PBE+D3(BJ) run on cubic CsO4Cl (1 1 0) surface [F-43m], 5.7 Å thick (remark: doubtful: the cells may differ in a second way, such as a distortion that only some of them made, so their differences needn't come from the stated change) finished: surface energy = 0.2 J m⁻²
DFT (PBEsol) run on Ga3NSb2 (1 0 0) surface [I-4m2], 5.8 Å thick finished: surface energy = 0.4 J m⁻²
DFT (PBEsol) run on Nb3CN2 [Immm], (010) surface, 8.8 Å film (remark: doubtful: it includes the strain energy of another functional's geometry) finished: surface energy = 1.7 J m⁻²
PET-OMAD-S (machine-learned potential) run on TiPdSi2 (1 0 0) surface [Pmn21], 3.9 Å thick finished: surface energy = 1.4 J m⁻²
DFT (PBEsol) run on HfTaNbC3 [Imm2], (010) surface, 9.0 Å film finished: surface energy = 1.7 J m⁻²
vdW-DF-cx run on B20 NiSi [P213], (001) surface, 9.0 Å film (remark: doubtful: it includes the strain energy of another functional's geometry) finished: surface energy = 1.4 J m⁻²
vdW-DF-cx run on NiFe (11-20) surface [P-6m2], 8.8 Å thick (remark: doubtful: it includes the strain energy of another functional's geometry) finished: surface energy = 3.0 J m⁻²
DFT (PBEsol) run on CSi2N4 (0 1 0) surface [P21/m], 5.5 Å thick finished: surface energy = 1.0 J m⁻²
rev-vdW-DF2 run on FeB-type TiSi [Pnma], (001) surface, 5.0 Å film (remark: doubtful: it includes the strain energy of another functional's geometry) finished: surface energy = 2.6 J m⁻²
AM05 run on Ag (1 1 1) surface [Fm-3m], 14.4 Å thick (remark: doubtful: it includes the strain energy of another functional's geometry) finished: surface energy = 0.9 J m⁻² [measured: Ag (Fm-3m): mean surface energy = 1.14 J/m² (crystal-vapour)]
DFT-LDA run on TiVN2 (1 1 0) surface [P4/mmm], 6.2 Å thick (remark: doubtful: it includes the strain energy of another functional's geometry) finished: surface energy = 1.7 J m⁻²
DFT (PBEsol) run on MnP-type CrP (0 0 1) surface, 11.8 Å thick (remark: doubtful) finished: surface energy = 2.7 J m⁻²
DFT (PBE) run on Ga2AlAs2Sb (1 0 0) surface [Imm2], 8.4 Å thick finished: surface energy = 0.5 J m⁻²
rev-vdW-DF2 run on CGeSi4 [Imm2], (010) surface, 7.2 Å film (remark: doubtful: it includes the strain energy of another functional's geometry) finished: surface energy = 1.2 J m⁻²
DFT (r2SCAN) run on NaAlSSe (11-20) surface [R3m], 16.2 Å thick (remark: doubtful: it includes the strain energy of another functional's geometry) finished: surface energy = 0.4 J m⁻²
DFT (PBE) run on Ti2CN (1 1 0) surface [P4/mmm], 6.4 Å thick (remark: doubtful: it includes the strain energy of another functional's geometry) finished: surface energy = 1.4 J m⁻²
DFT (PBEsol) run on TaWMo2 (1 1 0) surface [Fm-3m], 9.0 Å thick finished: surface energy = 3.2 J m⁻²
PET-OMat-S (machine-learned potential) run on SrAg2AlSb (1 0 0) surface [I4mm], 4.4 Å thick finished: surface energy = 0.6 J m⁻²
PBE+D3(BJ) run on Li3Al2 [R-3m], (0001) surface, 4.7 Å film (remark: doubtful: it includes the strain energy of another functional's geometry) finished: surface energy = 1.0 J m⁻²
r²SCAN+rVV10 run on MgO (1 1 0) surface [Fm-3m], 17.9 Å thick (remark: doubtful: it includes the strain energy of another functional's geometry) finished: surface energy = 2.7 J m⁻² [measured: MgO (Fm-3m): mean surface energy = 1.15 J/m² (surface enthalpy, heat of solution)]
r²SCAN+D3(BJ) run on Bi2O2S (1 0 1) surface [I4/mmm], 3.6 Å thick (remark: doubtful: it includes the strain energy of another functional's geometry) finished: surface energy = 0.5 J m⁻²
DFT (PBE) run on ZnGaPS (11-20) surface [R3m], 5.7 Å thick (remark: doubtful: it includes the strain energy of another functional's geometry) finished: surface energy = 0.6 J m⁻²
DFT (r2SCAN) run on Mg3P2 (11-20) surface [P-3m1], 8.3 Å thick (remark: doubtful: it includes the strain energy of another functional's geometry) finished: surface energy = 1.0 J m⁻²
RPBE run on Mn2Sb (1 0 0) surface [P4/nmm], 7.7 Å thick (remark: not the ground state; doubtful: it includes the strain energy of another functional's geometry) finished: surface energy = 0.9 J m⁻²
DFT (PBEsol) run on β-Si3N4 (0001) surface [P63/m], 5.8 Å thick finished: surface energy = 2.8 J m⁻² [measured: Si3N4 (phase not stated): mean surface energy = 1.8 J/m² (clean powder)]
DFT (PBEsol) run on NiSi2P3 [Imm2], (100) surface, 10.5 Å film finished: surface energy = 1.0 J m⁻²
DFT-LDA run on layered LiMoO2 (11-20) surface [R-3m], 8.3 Å thick (remark: doubtful: it includes the strain energy of another functional's geometry) finished: surface energy = 2.2 J m⁻²
DFT (r2SCAN) run on GaAl4P5 (1 0 0) surface [Imm2], 5.8 Å thick finished: surface energy = 1.1 J m⁻²
DFT (PBEsol) run on CdPbSeTe (11-20) surface [P3m1], 6.9 Å thick finished: surface energy = 0.2 J m⁻²
PET-OMat-S (machine-learned potential) run on CuPt-ordered InAlP2 [R3m], (11-20) surface, 8.1 Å film finished: surface energy = 0.7 J m⁻²
LAK run on B1 PbS (0 0 1) surface, 11.8 Å thick (remark: doubtful: it includes the strain energy of another functional's geometry) finished: surface energy = 0.1 J m⁻²
DFT (r2SCAN) run on 1H-CaAlSi (11-20) surface, 16.8 Å thick (remark: doubtful: it includes the strain energy of another functional's geometry) finished: surface energy = 1.1 J m⁻²